Simulation summary

## Ca2MgRh3 intermetallic, (10-10)-oriented slab, slab thickness of about 10 Å, indexed in the ordered cell, Ca atoms nearest the surface replaced with La
GGA-PBEsol results
mean nearest-neighbour (NN) spacing: 2.731 angstrom
thickness d from the bottommost to the topmost atom: 8.111 angstrom
distance from a substituted site to the nearest host atom in the film: 2.903 angstrom